At the r2SCAN level, tetragonal CaF$_5$Tl (space group P4/mmm) shows a magnetization M of 0.00 μB per atom.
According to r2SCAN+rVV10, monoclinic InNaS$_2$ (space group P2/m) has a magnetization M of 0.00 μB per atom.